At the PBEsol level, the (11-20) Al2B2P3As surface (P3m1, #156) (d_slab = 8.8 Å) shows a CBM depth below vacuum of 4.33 eV. At the r²SCAN level, ZnBa2Si2SO6 (P1, #1) (intermediate defect pair) shows a binding energy Eb of the defect pair (negative for attraction) of -0.068 eV. At the LDA level, a Cu atom occupying a Zn lattice site in ZnNaRbS2 (C2/c, #15) (site fraction 1/6) shows a net magnetic moment of the simulation cell (spin only) of 1 μ_B and a max. atomic spin moment ms of 0.347 μ_B. At the r²SCAN level, a neutral Cu interstitial defect in PdRb2N2O4Cl2 (Cmce, #64) (simulation box of 44 atoms) (remark: doubtful) shows a net magnetic moment of the simulation cell (spin only) of 1 μ_B and a max. atomic spin moment ms of 0.270 μ_B. According to r²SCAN, ZrBrCl (R3m, #160) has a harmonic mean of the directional hole effective masses of 0.664 mₑ. According to PBEsol, Ti4HfC2N3 (I4mm, #107) has a C33 of 568.3 GPa, a C44 of 172.9 GPa, a Hill-averaged Poisson ratio of 0.208, a polycrystalline P-wave velocity of 8.662 km s⁻¹, a S-wave velocity of the polycrystalline material of 5.258 km s⁻¹ and a Debye temperature (elastic) of 801.5 K. At the HSE06 level, a Hf atom occupying a Sr lattice site in cubic double perovskite strontium aluminum tantalate (site fraction 1/8) shows a theoretical widest band gap in the vicinity of the Fermi level of 3.610 eV and a theoretical HOMO-LUMO gap of 1.615 eV. At the r²SCAN level, the (110) Au2ScMg surface (Fm-3m, #225) (d_slab = 7.0 Å) shows a mean nearest-neighbour distance of 2.803 Å, a geometric slab thickness excluding atomic radii of 4.724 Å and a closest atom–atom distance of 2.759 Å.